DFT results

the gas-phase dissociative ionization e⁻ + HfCpF → HfF⁺ + Cp + 2 e⁻ by r2SCAN-D4//ωB97X-D3(BJ) (remark: not checked against measurements) -> minimum energy thermochemically required for the reaction at 0 K 11.40 eV